Calculated properties

Within r²SCAN on r²SCAN+rVV10 geometries, a surface Hf atom (bonded to 5 F, and to F of the adsorbate; 0.1 Å above the adsorbate-free surface's top heavy atom) beside reacted F2 (split into 2 × F (on Hf)) on fluorinated m-HfO2(-111) slab with 18.3 F atoms per nm² of surface (adsorbate coverage of 0.76 per nm²) (remark: the surface is metastable, as it has a lower form; other products may be lower) is found to have a Bader charge of Hf (ground state) of 2.79 e and a Bader charge of Hf (with the core hole, counting its charge) of 3.06 e.